diffusion Monte Carlo on cohesion (with LDA's fixed nodes, against r²SCAN+rVV10) run on antimonselite (Sb2Se3) finished: DMC correction to the cohesive energy = -0.20 eV per atom
r2SCAN run on Ga5Pr in Immm, no spin finished: theoretical density = 6.73 g/cm^3, total density of states (TDOS) at EF = 0.259 per eV per atom